## Ge5Si (Cm, no. 8), neutral V_{Ge} (next to 3 Ge and 1 Si), 30-atom cell
GGA-PBEsol results
mean radial displacement of the defect's first coordination shell (positive outward): -0.394 Å
max. displacement of host atoms: 0.509 Å

## chalcopyrite SnBeP2 (110) surface, 3.8 Å film
GGA-PBEsol results
computed smallest direct gap: 1.376 eV

## KCl (001) surface, 9.3 Å film
SevenNet-l3i5 (machine-learned potential) results
specific surface energy: 0.12 J/m^2
measured: surface energy 0.11 J/m² (single crystal, (001) face, 298 K, in air, cleavage)

## spinel CdLu2S4, neutral Cd_{S}, 28-atom cell, from the pure elements
PBE+D3(BJ) results
remark: doubtful: it includes the strain energy of another functional's geometry
ΔEf: 4.97 eV